{"compound": "hydroxylated monoclinic ZrO2(-111) surface (4.5 bridging OH/nm²)", "system": "Cl atom (in HCl; bonded to H, and to Zr of the surface; accepting an H bond from O, donating an H bond to O) of reacted SOCl2 (split into OS (on O and Zr), HCl (with H from the slab, on Zr) and Cl (on Zr)), surface coverage 0.75 nm⁻²", "method": "r2SCAN ΔSCF on r2SCAN+rVV10 geometries", "remark": "not checked against measurements; other products may be lower", "ΔBE(Cl 2p3/2) vs. Cl bonded to S in SOCl2(g) [eV]": -1.51, "initial-state component of the Cl 2p3/2 binding energy shift with respect to Cl bound to S in gaseous SOCl2 [eV]": -0.90, "Cl 2p3/2 BE shift due to final-state effects, referenced to Cl bound to S in SOCl2 vapor [eV]": -0.61}